{"compound": "MgSnSb2", "space_group": "I-42d, No. 122", "system": "(110) surface, MgSnSb2 termination above MgSnSb2", "method": "r²SCAN+rVV10", "surface energy [J m-2]": 0.61}
{"compound": "zinc orthoborate", "space_group": "P-1, No. 2", "system": "(110) surface, ZnO termination above Zn2O3, from the bulk band edges", "method": "hybrid DFT (HSE06)", "EA [eV]": 3.16}
{"compound": "Cu2ZnSiTe2Se2", "space_group": "C2", "system": "(001) surface, ending in half a plane of Zn over Te, from the bulk band edges", "method": "DFT (r2SCAN)", "VBM depth below vacuum [eV]": 4.92}
{"compound": "Ba3ZnON2", "space_group": "P4/mmm, No. 123", "system": "(110) surface, Ba3ZnON2 termination above Ba3ZnON2, from the bulk band edges", "method": "DFT (r2SCAN)", "VBM depth below vacuum [eV]": 2.68}